Calculated properties

formula & symmetry & system & functional & remark & result \\
\hline
WZnAl$_{2}$ & I4/mmm & germanium-on-aluminum substitution (GeAl), 1 in 18 & TPSS & - & average DOS within approximately ±0.4 eV of the Fermi level 0.164 states/eV per atom \\
Zr$_{4}$CoAg & P4/mmm & neutral cobalt self-interstitial (Co$_{\mathrm{i}}$), 24-atom cell & r²SCAN & - & average DOS within approximately ±0.4 eV of the Fermi level 0.674 states/eV per atom; spin polarization ratio near the Fermi energy 0.37 %; net spin magnetic moment per cell 4.338 Bohr magnetons; largest atomic spin magnetic moment 1.469 Bohr magnetons \\
(001)-oriented RhGa$_{4}$ surface & P$\bar{4}$2$_{1}$c & 6.5 Å film & GGA-PBEsol & - & work function 4.49 eV \\
Cu2GeO3 & Cc & (010) surface, 15.9 Å film & vdW-DF2 & doubtful: the cells may differ in a second way, such as a distortion that only some of them made, so their differences needn't come from the stated change & EA 5.57 eV \\
(110)-oriented V$_{2}$MoMn surface & F$\bar{4}$3m & 10.4 Å film & WC & - & work function 4.36 eV \\
IrRhIn2 & P4/mmm & Ni substituting for Rh, 1 in 8 & r²SCAN & - & average DOS within approximately ±0.4 eV of the Fermi level 0.424 states/eV per atom \\
HfTaVSi$_{6}$ & P2 & gallium-on-silicon substitution (Ga$_{\mathrm{Si}}$) (next to 1 Hf, 5 Si, 1 Ta and 3 V), 1 in 24 & WC & doubtful: it includes the strain energy of another functional's geometry & energy of substitution 0.54 eV \\
Y8RuCu2 & C2/m & (100) surface, 8.1 Å film & HSE & doubtful: it includes the strain energy of another functional's geometry & E$_{surf}$ 1.25 J m-2 \\
(0001)-oriented Co surface & P6/mmm & 6.4 Å film & HSE & doubtful: the run may have ended in a false, metastable or unconverged electronic or spin state & net magnetization 2.02 μB per atom \\
(001)-oriented MgZn$_{2}$ surface & C2/c & 4.8 Å film & r²SCAN & - & mean nearest-neighbour (NN) spacing 2.739 angstrom; slab thickness between the outermost nuclei 2.889 angstrom; shortest interatomic contact 2.717 angstrom \\
Mn2Ni3Si & P63/mmc & In substituting for Si, 1 in 6 & HSE & - & average DOS within approximately ±0.4 eV of the Fermi level 0.331 states/eV per atom; spin polarization ratio near the Fermi energy -1.20 %; net spin magnetic moment per cell 56.2 Bohr magnetons; largest atomic spin magnetic moment 4.259 Bohr magnetons \\
MnCoGa2 & I4/mmm & neutral Mn vacancy, 32-atom cell & GGA-PBEsol & - & average nearest-neighbor outward relaxation at the defect site -0.037 angstrom; maximum atomic displacement in the host lattice 0.095 angstrom \\
CuZn$_{2}$Al & I4/mmm & neutral zinc vacancy (VZn), 36-atom cell, from the pure elements & MACE-MPA-0 (machine-learned potential) & - & formation enthalpy 0.27 eV \\
UAu$_{2}$Al$_{2}$ & Cmme & neutral aluminum antisite on the uranium site (AlU), 30-atom cell & PBEsol+D4 & not the ground state & average DOS within approximately ±0.4 eV of the Fermi level 1.457 states/eV per atom; spin polarization ratio near the Fermi energy 64.56 %; net spin magnetic moment per cell 12.32 Bohr magnetons; largest atomic spin magnetic moment 2.264 Bohr magnetons \\
Ba$_{5}$Ga$_{2}$Sb & Fmmm & neutral barium vacancy (VBa) (site 1 of 3), 32-atom cell & HSE & - & average DOS within approximately ±0.4 eV of the Fermi level 0.775 states/eV per atom \\
RuRh$_{2}$Pd & P4/mmm & cobalt-on-ruthenium substitution (CoRu), 1 in 8 & HSE & doubtful & net spin magnetic moment per cell 5.305 Bohr magnetons \\
(110)-oriented Rh$_{2}$Sn surface & Pnma & 8.4 Å film & GGA-PBEsol & - & E$_{surf}$ 1.89 J m-2 \\
TiCu2Al & Fm-3m & Si substituting for Al, 1 in 8 & GGA-PBEsol & - & energy of substitution 0.40 eV \\
Ag$_{5}$Pd$_{3}$Al & Imm2 & - & LDA & - & average DOS within approximately ±0.4 eV of the Fermi level 0.303 states/eV per atom \\
Sc$_{6}$Si$_{2}$C & Fm$\bar{3}$m & tungsten-on-scandium substitution (WSc), 1 in 24 & GGA-PBEsol & - & average DOS within approximately ±0.4 eV of the Fermi level 0.863 states/eV per atom \\
W3AgRh8 & P1 & far pair & rev-vdW-DF2 & doubtful: the average over energy may be far from the value at the Fermi level itself, and can even change the other way & average DOS within approximately ±0.4 eV of the Fermi level 0.702 states/eV per atom \\
Cu$_{2}$ZnSiS$_{2}$Se$_{2}$ & C2 & - & optB86b-vdW & - & calculated largest gap near E$_{F}$ 0.883 eV; calculated gap between the highest occupied and lowest unoccupied levels 0.883 eV \\
Ti2STe3 & Pm & sheet, 1 layer & r2SCAN+rVV10 & - & average DOS within approximately ±0.2 eV of the Fermi level 0.332 states/eV per atom \\
Cs$_{2}$PSe$_{5}$ & P$\bar{1}$ & tellurium-on-phosphorus substitution (TeP), 1 in 4 & LDA & - & calculated largest gap near E$_{F}$ 0.937 eV; calculated gap between the highest occupied and lowest unoccupied levels 0.134 eV \\
ZrPd$_{7}$As$_{2}$ & I4/mmm & niobium-on-zirconium substitution (NbZr), 1 in 5 & MACE-MPA-0 (machine-learned potential) & - & energy of substitution 1.78 eV \\
Ba$_{2}$Cd$_{2}$As$_{3}$ & C2/m & neutral arsenic vacancy (VAs) (8-fold site), 42-atom cell, from the pure elements & LDA & doubtful: it includes the strain energy of another functional's geometry & formation enthalpy 1.71 eV \\
(0001)-oriented Fe$_{3}$Ni surface & R$\bar{3}$m & 4.8 Å film & HISS & - & average DOS within approximately ±0.2 eV of the Fermi level 0.214 states/eV per atom; spin polarization ratio near the Fermi energy 42.28 %; largest atomic spin magnetic moment 3.325 Bohr magnetons \\
MoS$_{2}$Cl$_{3}$ & P2$_{1}$/c & neutral molybdenum antisite on the chlorine site (MoCl) (site 3 of 3), 24-atom cell & r2SCAN+rVV10 & doubtful & net spin magnetic moment per cell 0.333 Bohr magnetons; largest atomic spin magnetic moment 0.958 Bohr magnetons \\
Pb4Sn4S7Se & Pm & - & r²SCAN & doubtful: the k-points may have missed a band edge, or a crossing of bands & calculated gap between the highest occupied and lowest unoccupied levels 0.143 eV \\
(110)-oriented Mg$_{2}$Y$_{3}$Ag surface & P4/mmm & 10.4 Å film & GGA-PBEsol & - & work function 3.61 eV \\
tetragonal Fe2B & I4/mcm & Cd substituting for Fe, 1 in 16 & PBEsol+DMFT & - & largest long-lived d-shell local moment in the paramagnetic state 1.316 Bohr magnetons; largest instantaneous d-shell moment m$_{inst}$ 2.132 Bohr magnetons \\
Cu$_{4}$CaCdSi$_{2}$Te$_{8}$ & Amm2 & - & r²SCAN & - & calculated energy band gap 0.62 eV \\